DFT results

Within ωB97M-V//ωB97X-D3(BJ), the electron-attachment-induced fragmentation of vapor-phase NbOCl2 into NbOCl⁻ and neutral Cl (remark: not checked against measurements) is found to have a thermochemical threshold energy at 0 K of 3.18 eV.

the homogeneous gas-phase silylation step PtCl2(CO)2 + Si2H6 → Pt(SiH3)Cl(CO)2 + SiH3Cl was studied in CCSD(T)//ωB97X-D3(BJ) (remark: not checked against measurements; a far lower saddle may exist; its basis overbinds saddles with such heavy atoms, so the barrier is probably too low), where its transition-state enthalpy at 298 K (relative to the separated reactants, singlet path, step 1 of 2) equals 114.9 kJ/mol.

The reaction Hf(NEtMe)4 → Hf(NEtMe)3* + NEtMe* (Hf(NEtMe)4 = tetrakis(ethylmethylamido)hafnium) on pristine amorphous HfO2 (simulation cell cross-section 1.19 nm²) was studied in r2SCAN+rVV10 (remark: this method missed its lab check on barriers; crowded by its periodic images; one patch of a glass that a learned potential made), where its transition-state energy (relative to the separated reactants) equals -3.34 eV.

The reaction RuCpEt(CO)2 → C9H9O2Ru* + H* (by C-H scission; RuCpEt(CO)2 = dicarbonyl(cyclopentadienyl)(ethyl)ruthenium) at a full inhibitor layer of acetylacetone (enol) (bound by Hacac → C5H7O2* + ½ H2; 2.5 per nm²), less one molecule per cell, on bare Ru(0001) slab (cell footprint 1.57 nm², gas pressure set to 10 Pa) was studied in transition-state theory on rev-vdW-DF2//r2SCAN+rVV10 (remark: not checked against measurements; assumes that the H is carried off; with estimated vibrations), where its log10 of the net rate per site in s⁻¹, ignoring competing reactions (150 °C) equals 2.4, its log10 of the net rate per site in s⁻¹, ignoring competing reactions (250 °C) equals 1.3 and its log10 of the net rate per site in s⁻¹, ignoring competing reactions (350 °C) equals 0.7.

the gas-phase dissociative electron attachment e⁻ + GaCl2(NMe2) → GaCl2 + NMe2⁻ was studied in PBE0-D3(BJ)//ωB97X-D3(BJ) (remark: not checked against measurements), where its thermochemical threshold energy at 0 K equals 2.60 eV.

Within r2SCAN+rVV10, a shorted capacitor of tetragonal (P4mm) PbTiO3 (001) between Pt(001) electrodes (17 cation planes thick, ending in PbO, fcc Pt strained to fit the film, abrupt single-domain model, with Sr in place of all the outermost cations at its top interface, polarized away from the top interface, planes counted from the interface that the polarization points away from) (remark: not checked against measurements) is found to have a mean cation Bader charge in cation plane 1 of 1.58 e, a mean cation Bader charge in cation plane 2 of 2.27 e, a mean cation Bader charge in cation plane 3 of 1.43 e, a mean cation Bader charge in cation plane 4 of 2.29 e, a mean cation Bader charge in cation plane 5 of 1.43 e and a mean cation Bader charge in cation plane 6 of 2.29 e.

gaseous HfMeF3⁻ (doublet, anion of: trifluoro(methyl)hafnium) was studied in ωB97X-D3(BJ), where its largest F-Hf-F angle equals 163 degrees.

Within HSE06 + one-dimensional multiphonon theory, N_i in beta-silicon nitride (N↑ − N↓ equivalent to 1 μB at q = 0 and 0 μB at q = -1, higher-lying local minimum at q = 0) (remark: such values missed their lab check badly, and real capture can be far faster) is found to have a direct multiphonon capture cross-section at 300 K (electron capture at charge 0) of 1.1e-23 cm², a direct multiphonon capture cross-section at 150 K (electron capture at charge 0) of 2.7e-24 cm², a direct multiphonon capture cross-section at 450 K (electron capture at charge 0) of 6.6e-23 cm², a direct multiphonon capture coefficient at 300 K (electron capture at charge 0) of 1.5e-16 cm³/s and an activation energy of the capture cross-section near 300 K (electron capture at charge 0) of 0.09 eV.

Within r²SCAN, the B_Ge–P_Ge center in zinc-blende SiGe (ordered alloy phase, net charge 0) (remark: such values missed their lab check; one k-point can split like atoms by about 0.3 eV) is found to have an initial-state Ge 2p binding-energy shift from the perfect crystal (mean over 4 atoms 3.3 Å from the defect's centre) of 0.04 eV, an initial-state Ge 2p binding-energy shift from the perfect crystal (mean over 2 atoms 4.3 Å from the defect's centre) of -0.06 eV, an initial-state Ge 2p binding-energy shift from the perfect crystal (one atom 5.1 Å from the defect's centre) of -0.08 eV, an initial-state Ge 2p binding-energy shift from the perfect crystal (mean over 3 atoms 5.2 Å from the defect's centre) of 0.12 eV and an initial-state Ge 2p binding-energy shift from the perfect crystal (one atom 5.9 Å from the defect's centre) of 0.18 eV.

W_i in cubic dysprosium oxide (using elemental reference phases for the atomic chemical potentials) was studied in rev-vdW-DF2 with HSE06 band edges (remark: a lower state may be missing; an unsure finite-size correction; the guest's 4f shell is frozen; not checked against measurements), where its formation energy with Fermi level in mid gap equals 4.56 eV and its most stable charge with Fermi level in mid gap equals 3 e.

Within ωB97X-D3(BJ), gaseous ZnPh2⁺ (doublet, cation of: diphenylzinc) is found to have a Hirshfeld charge on the Zn atom of 0.58 e, a least positive Hirshfeld charge on one phenyl ligand of -0.08 e, a most positive Hirshfeld charge on one phenyl ligand of 0.50 e, a Hirshfeld spin population on the Zn atom of 0.06, a lowest Hirshfeld spin population on one phenyl ligand of 0.03 and a highest Hirshfeld spin population on one phenyl ligand of 0.91.

Within harmonic transition-state theory on RPBE//rev-vdW-DF2, *CH3CHCHC(CH3)O → *CH3CCHC(CH3)O + *H on the Al/Ni-terminated NiAl(110) facet is found to have a log10 of the backward rate constant in s⁻¹ (300 °C, per site at unit coverages) of 10.2 and a log10 of the reaction probability per collision from the gas (300 °C) of -14.9.

rutile-type TiO2 with 1 substitutional Mg on the Ti sublattice and 1 vacancy on the O sublattice per 8-formula-unit cell (fully strained (110) epilayer on IrO2, lowest-energy configuration sampled, SG P1, axes as in ideal rutile, a ≤ b) was studied in LDA (remark: the same calculation in r2SCAN+rVV10 missed its lab check; functionals disagree on whether it's polar; for one orientation of the dopants; the cell is polar, so this may be a frozen ferroelectric's response; r2SCAN+rVV10 missed a lab check of how strain shifts anatase's soft mode; undoped rutile TiO2 comes out much too soft), where its soft-mode frequency along a equals 46 cm-1, its soft-mode frequency along b equals 46 cm-1, its soft-mode frequency along c equals 46 cm-1, its soft-mode share of the ionic permittivity along a equals 0.15, its soft-mode share of the ionic permittivity along b equals 0.13 and its soft-mode share of the ionic permittivity along c equals 0.27.

Within ωB97X-D3(BJ), gaseous SeEtCl⁻ (doublet, anion of: chloro(ethyl)selenium) is found to have a zero-point energy of 1.810 eV.

the Ge-Ge bond oxidation by aqueous H2O2 in wet etching of germanium (modeled as a Ge(GeH3)2F-GeH3 cluster) (extra explicit H2O: 3, etchant: 1 mol/L, reaction type: multistep oxidation) was studied in ωB97M-V/C-PCM//B3LYP-D4 (remark: this method missed its lab check; the change with temperature is unreliable; ωB97M-V's barriers for Ge and SiGe are far above those from measured etch rates), where its log10 of the Eyring rate per bond in s⁻¹ (80 °C, 1 mol/L of etchant) equals -8.9.

Within RPBE//r2SCAN+rVV10, the etch step (*N)(*O)2Si(NH2) + HF(g) + H2O(g) → (*N)(*O)2SiF + H2O(g) + NH3(g) (HF replacing NH2, with H2O as the proton's relay) on a-Si2N2O slab carrying 1.7 NH2, 3.4 OH and 3.4 NH per nm² of surface (Si site, starting coordination 2 O (1.63, 1.64 Å) + 2 N (1.71, 1.72 Å), rupture of the 1.71 Å bond, lateral cell area 1.18 nm²) (remark: r2SCAN+rVV10 missed its lab check on barriers; its edge-sharing tetrahedra may be unusually reactive; one patch of a glass that a learned potential made; one site of one small amorphous model; the surface is metastable, as it has a lower form) is found to have an activation barrier (from the adsorbed state) of 0.73 eV, a transition-state energy (relative to the separated reactants) of -0.01 eV, a reverse barrier (from the adsorbed products) of 1.40 eV and an overall barrier (largest rise from any state to a later one, desorption included) of 0.73 eV.